We ran PBE on a Cu2LaSi2(100) slab in I4/mmm, no. 139 (8.2 Å thick film) and found that its density of states within about 0.2 eV of the Fermi level is 0.461 states/eV per atom. We ran PBEsol on a (11-20) thin film of Sn5Ba (roughly 8 Å in thickness, outermost Sn sites occupied by Ge) (remark: doubtful) and found that its density of states within about 0.2 eV of the Fermi level is 0.774 states/eV per atom. When a 4H-Cu(0001) slab in P6_3/mmc, no. 194 (6.2 Å thick film) is calculated with PBEsol+D3(BJ) (remark: doubtful), the density of states within about 0.2 eV of the Fermi level is 0.343 states/eV per atom. When a Cu2Pt(100) slab in P2_1/m, no. 11 (8.9 Å thick film) is calculated with LDA, the density of states within about 0.2 eV of the Fermi level is 0.476 states/eV per atom. When a fcc Ti(110) slab (8.6 Å thick film) is calculated with r2SCAN, the density of states within about 0.2 eV of the Fermi level is 1.208 states/eV per atom. We ran PBE on a TaW2(10-10) slab in P-3m1, no. 164 (11.8 Å thick film) and found that its density of states within about 0.2 eV of the Fermi level is 0.682 states/eV per atom. When Al2AsN in Cm, no. 8 is calculated with PBEsol, the density of states within about 0.2 eV of the Fermi level is 0.030 states/eV per atom. When a fct PtCo(110) slab (11.4 Å thick film) is calculated with PBEsol, the density of states within about 0.2 eV of the Fermi level is 1.314 states/eV per atom, the spin polarisation near the Fermi level is -77.41 % and the largest spin moment on one atom is 2.111 μB. When a Pd6GeSi2(10-10) slab in P-62m, no. 189 (22.7 Å thick film) is calculated with PBEsol, the density of states within about 0.2 eV of the Fermi level is 0.213 states/eV per atom. We ran SCAN on a two-dimensional crystal of TaSSe in P6_3mc, no. 186 (N = 2 layers) and found that its density of states within about 0.2 eV of the Fermi level is 0.750 states/eV per atom. We ran PBE on an AuNi(110) slab in P4/mmm, no. 123 (10.4 Å thick film) and found that its density of states within about 0.2 eV of the Fermi level is 1.396 states/eV per atom, its spin polarisation near the Fermi level is -67.28 % and its largest spin moment on one atom is 0.512 μB. We ran r2SCAN on a two-dimensional crystal of MoPI in P6_3mc, no. 186 (N = 3 layers) and found that its density of states within about 0.2 eV of the Fermi level is 0.384 states/eV per atom. When a NiIrGe2(100) slab in Pmn2_1, no. 31 (7.3 Å thick film) is calculated with r2SCAN, the density of states within about 0.2 eV of the Fermi level is 0.578 states/eV per atom. When an AlAuLaMg(110) slab in F-43m, no. 216 (10.2 Å thick film) is calculated with optB88-vdW, the density of states within about 0.2 eV of the Fermi level is 0.719 states/eV per atom. We ran PBEsol on a (110) thin film of Fe (roughly 14 Å in thickness, outermost Fe sites occupied by Ru) and found that its density of states within about 0.2 eV of the Fermi level is 1.094 states/eV per atom, its spin polarisation near the Fermi level is 20.77 % and its largest spin moment on one atom is 2.313 μB. We ran PBEsol on a PbMg(001) slab in Pmma, no. 51 (5.3 Å thick film) and found that its density of states within about 0.2 eV of the Fermi level is 0.523 states/eV per atom. When a TaTiSiGe(100) slab in Pmn2_1, no. 31 (3.5 Å thick film) is calculated with revPBE, the density of states within about 0.2 eV of the Fermi level is 1.137 states/eV per atom. When the (100) surface of WAl2 in Cmmm (7.3 Å film) is calculated with LDA, the density of states within about 0.2 eV of the Fermi level is 0.773 states/eV per atom. When a (110) thin film of PbSnS2 (around 12 Å thick, {100} surface in the parent cubic setting, substitutional Hg on the outermost Pb sites) is calculated with rev-vdW-DF2, the density of states within about 0.2 eV of the Fermi level is 0.279 states/eV per atom. When an Al4Ag(10-11) slab in R-3m, no. 166 (5.0 Å thick film) is calculated with vdW-DF2 (remark: doubtful), the density of states within about 0.2 eV of the Fermi level is 0.469 states/eV per atom. When a GeSi2C2Sn(100) slab in I-4m2, no. 119 (5.3 Å thick film) is calculated with r2SCAN, the density of states within about 0.2 eV of the Fermi level is 0.430 states/eV per atom. We ran LDA (VWN) on a two-dimensional crystal of NbSe2 in P6_3/mmc, no. 194 (layer number N = 1) and found that its density of states within about 0.2 eV of the Fermi level is 0.892 states/eV per atom. We ran PBE on the (010) surface of Hf2TiCN2 in Imm2 (4.5 Å film) and found that its density of states within about 0.2 eV of the Fermi level is 0.478 states/eV per atom. We ran PBE on an Al2InBSb4(11-20) slab in R3m, no. 160 (6.3 Å thick film) (remark: doubtful) and found that its density of states within about 0.2 eV of the Fermi level is 0.168 states/eV per atom. When SnTiSe4 in C2/m, no. 12 is calculated with PBE+D3(BJ), the density of states within about 0.2 eV of the Fermi level is 0.344 states/eV per atom. When a Ni2LuB2C(100) slab in I4/mmm, no. 139 (7.0 Å thick film) is calculated with r2SCAN, the density of states within about 0.2 eV of the Fermi level is 0.471 states/eV per atom. We ran SCAN on a two-dimensional crystal of 1T-TiSe2 (N = 2 layers) and found that its density of states within about 0.2 eV of the Fermi level is 0.233 states/eV per atom. We ran PBEsol on a WGe2(110) slab in I4/mmm, no. 139 (9.4 Å thick film) and found that its density of states within about 0.2 eV of the Fermi level is 0.638 states/eV per atom. We ran PBE on an AlGa3Ni2La2(100) slab in Cmmm, no. 65 (10.6 Å thick film) and found that its density of states within about 0.2 eV of the Fermi level is 0.960 states/eV per atom. We ran PBEsol on a rutile RuO2(001) slab (10.8 Å thick film) and found that its density of states within about 0.2 eV of the Fermi level is 0.435 states/eV per atom. When NiSBr in Pmmn is calculated with LDA, the density of states within about 0.2 eV of the Fermi level is 0.572 states/eV per atom. We ran PBE+D3(BJ) on a two-dimensional crystal of TaS2 in R-3m, no. 166 (layer number N = 1) and found that its density of states within about 0.2 eV of the Fermi level is 0.496 states/eV per atom.